Computed values

crystal  symmetry  case  method  remark  ²⁵Mg Fermi contact term a$_{iso}$ [MHz]  b(²⁵Mg) = (A∥ − a)/2 [MHz]
MgO  Fm-3m  Na on Mg's site next to Na on Mg's site, charge 0, spin 1, about D2h symmetry, nucleus: Mg with 6 O at 2.03 to 2.12 Å, 2.05 Å from the atom with the most spin, mean of 4 alike  r2SCAN on HSE06 geometries  HSE06, which gave the structure, may spread the hole too far; the isotropic part lacks core polarization  1.79  -0.19